{"compound": "ordered Hf0.5Zr0.5O2", "space_group": "Pc", "system": "La-for-Zr substitution (La_Zr), net spin 2 μB at charge +1 and 1 μB at charge 0", "method": "HISS", "remark": "the same atoms are lower as another defect; the host also self-traps holes; such barriers missed their lab check, and real ones can be far lower", "hole capture barrier E_b (classical, CCD, initial charge state q = 0) [eV]": 0.02, "Marcus-theory energy barrier to hole capture, initial charge 0 [eV]": 0.03}
{"compound": "gallium arsenide (GaAs)", "system": "Si–vacancy complex (Si_As–V_As), net spin 0 μB at charge 0 and 1 μB at charge -1", "method": "r²SCAN", "remark": "one charge is never the lowest (negative U); such barriers missed their lab check, and real ones can be far lower", "electron capture barrier E_b (classical, CCD, initial charge state q = 0) [eV]": 0.06, "Marcus activation energy for electron capture by the defect in charge state 0 [eV]": 0.05}
{"compound": "wurtzite GaN", "space_group": "P63mc", "system": "Be on Ga's site next to a vacancy of Ga, net spin 2 μB at charge 0 and 3 μB at charge -1", "method": "DD-r2SCAN", "remark": "the same atoms are lower as another defect; may be a broken-symmetry spin state; the spin is unsure; the carrier changes its orbital on the way; from an extrapolated curve; such barriers missed their lab check, and real ones can be far lower", "hole capture barrier E_b (classical, CCD, initial charge state q = -1) [eV]": 0.24}
{"compound": "beta-silicon nitride", "system": "P–P complex (P_Si–P_Si), net spin 0 μB at charge +2 and 1 μB at charge +1", "method": "HSE06", "remark": "one charge is never the lowest (negative U); the pair isn't bound at some charges; such barriers missed their lab check, and real ones can be far lower", "hole capture barrier E_b (classical, CCD, initial charge state q = +1) [eV]": 0.35, "Marcus-theory energy barrier to hole capture, initial charge +1 [eV]": 0.59}